Computed values

gas-phase reaction ZrCl3(OPh) → ZrCl3 + OPh / a collision-limit estimate on ωB97M-V//PBE0-D3(BJ) (remark: not checked against measurements) / log10 of an upper bound on the high-pressure rate constant in s⁻¹ at 200 °C -26.7 / log10 of an upper bound on the high-pressure rate constant in s⁻¹ at 300 °C -18.8 / log10 of an upper bound on the high-pressure rate constant in s⁻¹ at 400 °C -13.3
low-density amorphous structure of InGaZnO4 at 5.24 grams per cubic centimetre, Zn atom (bonded to 4 O; 3.35 Å from the defect) at interstitial H (charge -1; as a hydroxyl; nearest metals Zn at 2.4 Å, Ga at 2.6 Å, In at 2.6 Å, In at 2.7 Å and Ga at 2.9 Å) / r2SCAN (remark: such values missed their lab check; a learned potential made the glass; metals trap two of the electrons, and in HSE06 such forms are almost never as stable as charge +1) / ⁶⁷Zn quadrupolar coupling constant C_Q 51.1 MHz / quadrupolar asymmetry 0.03
4H-silicon carbide (P63mc), complex of a N substitutional on C and a C-site vacancy, 4H polytype, charge 0, spin 1/2, on the hexagonal site of C and the quasi-cubic site of C, about Cs symmetry, nucleus: Si with 3 C at 1.88 to 1.92 Å and 1 Si at 2.63 Å, with the most spin, mean of 2 alike / HSE06 (remark: the isotropic part lacks core polarization) / smallest-magnitude principal value of the ²⁹Si hyperfine tensor -188 MHz / ²⁹Si principal hyperfine coupling constant (intermediate in magnitude) -190 MHz / ²⁹Si HF tensor principal value Aii (largest in magnitude) -279 MHz
clean (110) facet of W, tetrakis(dimethylamido)zirconium adsorbed on a full inhibitor layer of butanethiol (bound by BuSH → C4H9* + S* + ½ H2; 2.7 per nm²), less one molecule per cell,, 1.48 nm² cell, gas at 10 Pa / transition-state theory on optB88-vdW//r²SCAN+rVV10 (remark: not checked against measurements; its electronic state is in doubt; with estimated vibrations) / log10(θ) at adsorption-desorption equilibrium for the intact molecule, 250 °C, reactions ignored -3.8
an isolated pair of neutral F and Zr atoms, lowest electronic state found, relative to the separate atoms / scalar-relativistic ωB97M-V (remark: not checked against measurements) / interaction energy ΔE_int at 0.15 Å 11792.3 eV / interaction energy ΔE_int at 0.2 Å 6927.9 eV / interaction energy ΔE_int at 0.25 Å 4358.9 eV / interaction energy ΔE_int at 0.3 Å 2852.7 eV / interaction energy ΔE_int at 0.35 Å 1939.4 eV / interaction energy ΔE_int at 0.4 Å 1368.1 eV
gas-phase dissociative ionization e⁻ + Mo(MeCp)(CO)2(NO) → Mo(CO)2(NO)⁺ + MeCp + 2 e⁻ / PBE0-D3(BJ)//ωB97X-D3(BJ) (remark: not checked against measurements) / thermochemical threshold at 0 K 11.70 eV
isolated neutral Br–In atom pair, lowest electronic state found, relative to the separate atoms / scalar-relativistic ωB97M-V (remark: not checked against measurements) / interaction energy ΔE_int at 0.7 Å 850.0 eV / interaction energy ΔE_int at 0.8 Å 520.8 eV / interaction energy ΔE_int at 0.9 Å 318.1 eV / interaction energy ΔE_int at 1 Å 197.4 eV / interaction energy ΔE_int at 1.1 Å 125.5 eV / interaction energy ΔE_int at 1.2 Å 81.45 eV
hexagonal RuSb3Zr5 (P63/mcm), r2SCAN structure / PBEsol + Boltzmann transport with a constant mean free path (remark: not checked against measurements) / orbital contribution to the transverse MR ratio (3-axis avg., B·λ = 100 T·nm) 6.1 % / orbital contribution to the transverse MR ratio (3-axis avg., B·λ = 1000 T·nm) 110 % / longitudinal Lorentz-force magnetoresistance Δρ/ρ0 (three-axis mean, B × mean free path = 100 T nm) 3.6 % / longitudinal Lorentz-force magnetoresistance Δρ/ρ0 (three-axis mean, B × mean free path = 1000 T nm) 40 %